Simulation summary

[DFT-r2SCAN] rhombohedral ZnMgS2 (space group R3m): net magnetization = 0.00 μ_B/atom
[r2SCAN+rVV10] monoclinic In4PH4I5 (space group P2): E_form = -0.31 eV atom⁻¹
[r2SCAN, from the optical spectrum] tetragonal Ga4Co2Mn (space group P4/mmm): intraband plasma frequency = 1.95 eV
[r2SCAN+U] Cu2Ta3NbO11 (space group Cc): cell volume per atom = 12.3 A^3/atom
[DFT-r2SCAN] CuBe (space group Pm-3m), spin-orbit: if heavy: r2SCAN resistivity of a square wire of width 8 nm at 300 K, including any spin-orbit correction = 9.8 uOhm cm
[DFT-HSE06] tetragonal Sr3La2Al2O11 (space group I4/mmm): calculated lowest direct bandgap = 4.60 eV
[DFT-r2SCAN] rhombohedral Nb8Zr (space group R-3): cell volume per atom = 18.5 A^3/atom
[DFT-r2SCAN] rhombohedral BiSnAsTe (space group R3m): D_calc = 7.21 g/cm^3, energy above the lowest-energy combination of other phases = 9 meV/atom, cohesion energy = 2.81 eV atom⁻¹, density of states at the Fermi level = 0.04 per eV per atom
[DFT-r2SCAN] orthorhombic SnGaDy (space group Cmcm), (151) face: γ_surf = 0.79 J/m2
[Meep, on r2SCAN] tetragonal PdBa2O2F2 (space group I4/mmm): wire-grid polarizer extinction ratio at 365 nm = 5.2 dB, wire grid polarizer transmission (365 nm) = 81 %
[DFT-r2SCAN] Ca6LaPt3 (space group P63mc): second-largest principal plasma energy ħω_p as a fraction of the largest = 0.86, planar-surface α_s = 42 %, light transmittance τ_v of a layer of thickness 10 nm under daylight illumination = 42 %, localised surface plasmon Q factor (−ε_1/ε_2) for 633 nm light = 0.59, 633 nm reflectivity = 63 %, absolute reflectance anisotropy between polarizations at 633 nm = 2 points
[DFT-r2SCAN] orthorhombic GaInSrO4 (space group Pnma): E_form = -2.28 eV atom⁻¹
[HSE06, on the structure from r2SCAN+U, of the electrons alone, at long wavelengths] tetragonal WNpO6 (space group I4/m): double refraction = 0.015, optical refractive index = 2.458
[linear response in r2SCAN] trigonal Y3C2 (space group P-3m1): electron-phonon coupling constant λ = 0.17
[DFT-r2SCAN] tetragonal Tc2Ge (space group I4/mmm): E_form = -0.11 eV atom⁻¹
[DFT-r2SCAN] cubic Sn3Li8Na4P (space group Pm-3m): lowest principal plasma energy = 3.53 eV, second-largest principal plasma energy ħω_p as a fraction of the largest = 1, planar-surface α_s = 52 %, light transmittance τ_v of a layer of thickness 10 nm under daylight illumination = 90 %, localised surface plasmon Q factor (−ε_1/ε_2) for 633 nm light = 0.00, 633 nm reflectivity = 15 %